Q: What does DFT (PBE) give for SnGe5N8 (space group F-43m)?
A: The enthalpy of formation is 0.13 eV atom⁻¹.